{"formula": "a free-standing (11-20) film of 10 cation layers cut from wurtzite (P63mc) AlN", "case": "with 3 H2O taken up on each face per 27 Å² cell", "xc": "r2SCAN+rVV10", "remark": "not checked against measurements", "surface stress along the cell's 4.97 Å edge (positive if tensile) [N/m]": 0.30, "surface stress perpendicular to the cell's 4.97 Å edge (positive if tensile) [N/m]": -0.37, "magnitude of the shear surface stress along the cell's 4.97 Å edge [N/m]": 0.62}